formula; method; log10 of the gate leakage in A/cm²
three-coordinated nitrogen with a neighboring niobium atom in a 2 nm HfO2 dielectric with a 1.6 nm SiO2 underlayer; HSE06 trap levels in a multiphonon trap-assisted tunnelling and Tsu-Esaki device model; -3.82